Computed values

Calculations on the point defect Se_{Te} (site 1 of 3) in Sn5 Te6 (C2/m) (sublattice concentration 1/18) with PET-MAD-S 1.6 (machine-learned potential) (remark: doubtful: it includes the strain energy of another functional's geometry) yield a substitution energy of -0.2 eV. Calculations on SrPd2In (R-3m) with SevenNet-0 (machine-learned potential) yield a shear modulus (Hill average) of 22.54 GPa, a Young's modulus (Hill average) of 59.99 GPa, an elastic constant C11 of 114.8 GPa, an elastic constant C12 of 55.47 GPa, an elastic constant C13 of 36.15 GPa and an elastic constant C33 of 70.37 GPa. Calculations on the (001) Co1 Cr2 Te4 surface (C2/m) (d_slab = 11.6 Å) with r2SCAN+rVV10 yield a density of states within about 0.2 eV of the Fermi level of 0.510 states/eV per atom, a spin polarisation near the Fermi level of 46.15 % and a largest spin moment on one atom of 3.537 μB. Calculations on Ta3Nb2Te4 (Cm) with MS1 yield a calculated band gap of 0.0 eV. With r²SCAN, we obtain for ordered Zr0.5Ti0.5PtPd2 (P4/mmm) (remark: doubtful: the average over energy may be far from the value at the Fermi level itself, and can even change the other way) a density of states within about 0.4 eV of the Fermi level of 0.500 states/eV per atom. With r2SCAN+SOC, we obtain for the neutral point defect V_{C} (site 2 of 2) in C1 Ge1 Si2 (Pmc21) (vs. pure elements, 32 atoms/cell) (remark: doubtful: it includes the strain energy of another functional's geometry) a formation energy of 1.0 eV. Calculations on the neutral point defect V_{Mo} (site 1 of 3) in Mo3 S7 Ta1 Te1 (P3m1) (vs. pure elements, 36 atoms/cell) with r2SCAN+SOC (remark: doubtful: it includes the strain energy of another functional's geometry) yield a formation energy of 4.0 eV. Calculations on As1 Ba3 Ca3 P5 (R3) with r²SCAN yield a bulk modulus of 46 GPa. With GGA-PBEsol, we obtain for Cu1 Fe1 Ni2 Pt1 (Pm) a density of 11.97 g/cm³, a mean distance to the nearest neighbour of 2.481 Å, a lattice constant a of 4.499 Å, a lattice constant b of 2.595 Å, a lattice constant c of 10.37 Å and a β of the conventional cell of 98.39 °. Calculations on the (100) La2 Ni1 Y1 surface (Pnma) (d_slab = 10.4 Å) with GGA-PBEsol yield a surface energy of 1.2 J/m2. Calculations on the (010) surface of Ru2CoNiGe4 (Cm) (3.7 Å film) with PET-OMat-S (machine-learned potential) yield a surface energy of 1.3 J/m2. With HSE06, we obtain for the (110) Bi1 Ga1 Pt2 Zr2 surface (I-42d) (d_slab = 4.5 Å) a work function of 3.8 eV.